crystal	symmetry	theory	remark	result
(20-3)-oriented I₆SSn₄ surface	C2/m, monoclinic	r2SCAN+rVV10	-	surface energy 0.21 J/m2
IrMg₂O₄	C222₁, orthorhombic	r²SCAN	the crystal is unstable	energy to give off O2 2.32 eV per molecule
KNb₄O₆	P4/mmm, tetragonal	r²SCAN	-	density 5.93 g/cm³; energy above competing phases 0 meV/atom; cohesive energy 6.45 eV/atom; states at Fermi level 0.26 per eV per atom
(10-1)-oriented KP₂S₆Sb surface	P2₁, monoclinic	r²SCAN	-	ionization potential 6.27 eV